First-principles data

Ga6InN4As3 (R3m, #160) by PET-OMat-S (machine-learned potential) => E_form -0.08 eV atom⁻¹
C7H10NO5P (P-1) by HSE06+D3(BJ) => lowest zone-center optical phonon frequency (negative if imaginary) 36.90 cm^-1
AlSBr (P2_1/m, #11) by MS1 => calculated energy band gap 3.57 eV
Hg5Se4Te (R3m), -1.5% biaxial strain in the (0001) plane by AM05 => energy relative to the unstrained structure 3.193 meV atom⁻¹, ⟨σ∥⟩ (tension positive) -1.137 GPa